Computed values

DFT (PBEsol) run on orthorhombic PbHg5 (Pmmn) finished: net magnetic moment μ = 0.0 μB/atom
DFT (r2SCAN) run on cubic Ti4CN3 (Pm-3m) finished: net magnetic moment μ = 0.0 μB/atom
r²SCAN+rVV10 run on orthorhombic ZnK2Te2 (Ibam) finished: net magnetic moment μ = 0.0 μB/atom
DFT (r2SCAN) run on tetragonal La2Te (I4/mmm) finished: net magnetic moment μ = 0.0 μB/atom